Simulation summary

According to r²SCAN+rVV10, Bi2Cu2ScO4Se2 in I4/mmm has an EFG Vzz (Bi) of -27.8 ×10²¹ V/m², a quadrupole asymmetry parameter for bismuth of 0.00, a magnitude of the Bi quadrupole coupling constant of 283 MHz, a maximum bismuth nuclear quadrupole resonance (NQR) frequency of 47.2 MHz, an EFG Vzz (Cu) of 1.70 ×10²¹ V/m² and a quadrupole asymmetry parameter for copper of 0.00.
At the r²SCAN+U level, BaNi2V2O8 in R-3, rhombohedral shows a valence-band separation Ev1 − Ev2 within the VBM spin channel of 0.22 eV.
According to DFT (r2SCAN), Ta4NbSn in C2/m, monoclinic has a V/N of 18.6 Å3/atom.
According to DFT (r2SCAN), Y6SbAs3P2 in C2/m, monoclinic has a reflectance at a wavelength of 450 nm of 35 %, a reflectance at a wavelength of 550 nm of 35 %, a reflectance at a wavelength of 633 nm of 37 % and a reflectance at a wavelength of 650 nm of 37 %.
At the DFT (r2SCAN) level, CsNa3P4O12·4H2O in Imm2, orthorhombic shows a band gap pressure coefficient of 110 meV/GPa, a calculated band gap volume deformation potential of -3.24 eV and an inverse volume compressibility of 29.4 GPa.
At the DFT (r2SCAN) level, TiCo5Ga2 in I4/mmm, tetragonal shows a real part of the dielectric constant at a wavelength of 633 nm of 6.7 and an imaginary part of the dielectric constant at a wavelength of 633 nm of 24.
At the DFT (r2SCAN) level, PbSn(PO4)2 in P21/c, monoclinic shows a conduction-band effective mass at 11° from the a axis of 0.95 mₑ, an effective mass of electrons at an angle of 11° to the normal of the ab plane of 1.9 mₑ and an electron effective mass along b of 5.0 mₑ.
According to DFT (r2SCAN), SrIr2Zn in R-3m, rhombohedral has a real part of the dielectric constant at a wavelength of 633 nm of 1.9 and an imaginary part of the dielectric constant at a wavelength of 633 nm of 9.9.
At the DFT (r2SCAN) level, La2Pt3AuSi4 in P-4m2, tetragonal shows a nearest-neighbour Pt–Si distance of 2.45 Å, a nearest-neighbour Au–Si distance of 2.55 Å and a nearest-neighbour La–Si distance of 3.25 Å.
At the r²SCAN+U level, Rb2Cu2NiF6 in C2/m, monoclinic shows a mh at 2° to [001] of 2.5 mₑ, a mh* (∥ b) of 11 mₑ and a mh* (2° from a*) of 28 mₑ.
At the DFT (r2SCAN) level, ScHfNiPt in F-43m shows a plasma frequency of 5.47 eV, an RMS Fermi velocity of 5.06 ×10⁵ m/s and a ρλ of 8.63 ×10⁻¹⁶ Ω m².
According to DFT (r2SCAN), TlCoMnSe3 in P21/m, monoclinic has a centroid of the occupied Mn 3d PDOS (EF = 0) of -3.46 eV, a Se 4p PDOS per atom integrated over occupied states of 4.7 and a centroid of the occupied Se 4p PDOS (EF = 0) of -3.08 eV.